[r2SCAN meta-GGA] Au2PdNi [P4/mmm, No. 123]: average Ni Bader charge = 0.43 e, average Pd Bader charge = 0.05 e, average Au Bader charge = -0.24 e
[r2SCAN meta-GGA] PtCaN [P4_2/mmc, No. 131]: D(EF) with spin-orbit interaction = 0.30 per eV per atom, cohesive energy with SOC = 4.83 eV atom⁻¹
[r2SCAN meta-GGA] Pd7Pt2Bi2 [Imm2]: interband part of Im ε(ω) at a photon energy of 0.5 eV = 114, interband part of Im ε(ω) at a photon energy of 0.75 eV = 79, interband part of Im ε(ω) at a photon energy of 1 eV = 56, interband part of Im ε(ω) at a photon energy of 1.25 eV = 41, interband part of Im ε(ω) at a photon energy of 1.5 eV = 34, interband part of Im ε(ω) at a photon energy of 2 eV = 21
[r2SCAN+U] PuBiO4 [I4_1/amd, No. 141]: unscreened plasma energy of the conduction electrons = 2.23 eV, minimum Drude plasma frequency over polarization directions = 1.42 eV, position of the lowest plasmon resonance = 14.69 eV, solar absorptivity of the opaque material = 75 %, light transmittance τv of a 10 nm layer = 74 %, hyperbolic bandwidth = 0.00 eV